Calculated properties

crystal; symmetry; case; method; remark; heat of formation [eV atom⁻¹]
HfMoO5; No. 8; -; DFT-PBEsol; -; -2.55
GaGeTe; No. 166; -; SevenNet-0+D3(BJ) (machine-learned potential); -; -0.23
Ba2CaPbNb4O12; I4/mmm; -; DFT-PBE; doubtful: it includes the strain energy of another functional's geometry; -2.63
CrB-type YGe; -; -; DFT-PBEsol; -; -0.96
calcite-type VBO3; No. 167; -; DFT-PBE; -; -2.32
WSeTe; P63mc; sheet, 1 layer; rVV10; -; -0.09
Fe2Co3Ni3; No. 115; -; PET-OMat-S (machine-learned potential); -; -0.04
TaNSe; No. 14; -; WC; doubtful: it includes the strain energy of another functional's geometry; -0.82
Mg5AlIn; No. 12; -; DFT-r2SCAN; doubtful: it includes the strain energy of another functional's geometry; -0.05
HfSi2GeO8; No. 2; -; DFT (LDA); -; -2.96
LiAgTaNbO6; No. 146; -; DFT-PBE; doubtful: it includes the strain energy of another functional's geometry; -2.25
Pt5Pd2NiSi8; Pm; -; revPBE; doubtful: it includes the strain energy of another functional's geometry; -0.59